## 4H-SiC (P63mc), P on C's site next to vanadium (V, which isn't a vacancy) on Si's site, 4H polytype, charge 0, spin 1, on the quasi-cubic site of C and the quasi-cubic site of Si, about C3v symmetry, nucleus: V with 4 C at 1.99 to 2.47 Å and 1 P at 2.28 Å, part of the defect and with the most spin
HSE06 hybrid DFT results
remark: not checked against measurements
CQ(⁵¹V): 1.37 MHz
nuclear quadrupole coupling asymmetry η: 0.00